First-principles data

GGA-PBEsol run on SrAl in R-3m, (11-20) face, 8.9 Å thick film finished: E_vac − EF = 3.2 eV
PBEsol+D3(BJ) run on tricopper germanide in P6_3/mmc, (0001) face, 12.5 Å thick film finished: E_vac − EF = 4.8 eV [experiment: Cu3Ge (Pmmn): work function = 4.47 eV (epitaxial film on sapphire, average value, Kelvin probe force microscopy)]